Computed values

With ωB97M-V/C-PCM//B3LYP-D4, we obtain for the breaking of the Al-P bond in a cluster model of AlP, Al(OH)2(H2O)-PH2, on reaction with OH⁻ in the aqueous phase (hydrolysis in 1 M etchant with 3 extra explicit solvent waters) (remark: this method missed its lab check; the change with temperature is unreliable; the metal has fewer neighbors than in many solids, so may react far more easily than its film; the metal may hold too few waters; ωB97M-V's barriers on metals are below measured ones) a log10 k (Eyring, per bond, k in s⁻¹, 80 °C, 1 M etchant) of 7.5. With LC-ωPBE-D3(BJ)/SMD//B3LYP-D4, we obtain for the aqueous cleavage of the Si-Si bond of SiF3-SiH2F (a cluster model of silicon) by F⁻ (3 further explicit waters, etchant at 1 mol/L, associative path) (remark: this method missed its lab check; the change with temperature is unreliable; rough, as its top isn't a saddle) a log10 k (Eyring, per bond, k in s⁻¹, 80 °C, 1 M etchant) of -1.4. Calculations on the aqueous cleavage of the Si-N bond of Si(CH3)(OH)2-NHSiH3 (a cluster model of SiCN) by water (helped by NH3) (3 further explicit waters, etchant at 1 mol/L, associative path) with ωB97M-V/C-PCM//B3LYP-D4 (remark: this method missed its lab check; the change with temperature is unreliable; ωB97M-V's Si-N barriers are far below those from measured etch rates) yield a log10 k (Eyring, per bond, k in s⁻¹, 80 °C, 1 M etchant) of -1.6. Calculations on breaking of the Ge–H bond in GeH3-H by HF plus H3O⁺ in water (adduct-free direct pathway, 1 M etchant as a preformed complex, 3 added explicit waters) with PBE0-D3(BJ)/SMD//B3LYP-D4 (remark: this method missed its lab check; the change with temperature is unreliable; ωB97M-V's barriers for Ge and SiGe are far above those from measured etch rates) yield a log10(k_Eyring/s⁻¹) per bond at 80 °C with 1 mol/L pre-associated etchant of -7.2. With DLPNO-CCSD(T)/CBS//B3LYP-D4 plus ωB97M-V/SMD solvation, we obtain for the aqueous-phase attack of the HF2⁻ ion that cleaves the Si–N bond of Si(OH)3-NHSiH3 (a cluster representing silicon nitride) (no further explicit waters, etchant at 1 mol/L, associative path) (remark: this method missed its lab check; the change with temperature is unreliable; with so few waters the barrier may be far off; ωB97M-V's Si-N barriers are far below those from measured etch rates) a log10 k (Eyring, per bond, k in s⁻¹, 80 °C, 1 M etchant) of 6.0. Calculations on the aqueous cleavage of the Al-N bond of Al(OH)F(H2O)-NHAl(OH)2(H2O) (a cluster model of AlN) by water (3 further explicit waters, in pure water, hydrolysis) with PBE0-D3(BJ)/SMD//B3LYP-D4 (remark: this method missed its lab check; the change with temperature is unreliable; the metal has fewer neighbors than in many solids, so may react far more easily than its film; the metal may hold too few waters; ωB97M-V's barriers on metals are below measured ones; forms with a further bridge, which can be much lower, were left out) yield a log10 of the Eyring rate constant per bond (s⁻¹) in pure water at 80 °C of 5.6 and a log10 of the Eyring rate constant per bond (s⁻¹) in pure water at 160 °C of 5.8. Calculations on cleavage of the Si–O bond of Si(CH3)(OH)2–OSi(OH)3 in water by HO2⁻ acting without breaking its own O–O bond (cluster model of a low-k organosilicate dielectric) (extra explicit waters: 3, etchant: 1 M, mechanism: associative) with r²SCAN-D4/SMD//B3LYP-D4 (remark: this method missed its lab check; the change with temperature is unreliable) yield a log10 k (Eyring, per bond, k in s⁻¹, 80 °C, 1 M etchant) of 2.3. Calculations on Si–Sn oxidation by HO2⁻(aq) in SiGeSn modeled as the SiF3-SnH3 cluster (3 more waters included explicitly, 1 mol dm⁻³ etchant, oxidation proceeds stepwise) with LC-ωPBE-D3(BJ)/SMD//B3LYP-D4 (remark: this method missed its lab check; the change with temperature is unreliable) yield a log10 k (Eyring, per bond, k in s⁻¹, 80 °C, 1 M etchant) of 4.0. With LC-ωPBE-D3(BJ)/SMD//B3LYP-D4, we obtain for H3O⁺-promoted hydrolysis of the Si–O bond in the Hf silicate model cluster SiF3-OHf(OH)3 in water (extra explicit waters: 3, etchant: 1 M, mechanism: associative) (remark: this method missed its lab check; the change with temperature is unreliable; the metal has fewer neighbors than in many solids, so may react far more easily than its film; the metal may hold too few waters; forms with a further bridge, which can be much lower, were left out) a log10 k (Eyring, per bond, k in s⁻¹, 80 °C, 1 M etchant) of 6.6 and a log10 k (Eyring, per bond, k in s⁻¹, 160 °C, 1 M etchant) of 7.6. Calculations on the oxidation by aqueous H2O2 plus NH3 of the Si-Si back bond of SiH-Si at a corner of an H-capped Si10 cluster ((111) model) (stepwise oxidation by 1 molar preassociated etchant with 3 added explicit waters) with LC-ωPBE-D3(BJ)/SMD//B3LYP-D4 (remark: this method missed its lab check; the change with temperature is unreliable) yield a log10(k_Eyring/s⁻¹) per bond at 80 °C with 1 mol/L pre-associated etchant of -2.9. With PBE0-D3(BJ)/SMD//B3LYP-D4, we obtain for Sc(OH)2(H2O)–OSc(OH)2(H2O) + H2O (aqueous Sc–O cleavage, Sc2O3 cluster model) (hydrolyzed in pure water, 3 more waters included explicitly) (remark: this method missed its lab check; the change with temperature is unreliable; the metal has fewer neighbors than in many solids, so may react far more easily than its film; the metal may hold too few waters; ωB97M-V's barriers on metals are below measured ones; forms with a further bridge, which can be much lower, were left out) a log10 of the Eyring rate constant per bond (s⁻¹) in pure water at 80 °C of 8.5 and a log10 of the Eyring rate constant per bond (s⁻¹) in pure water at 160 °C of 9.1.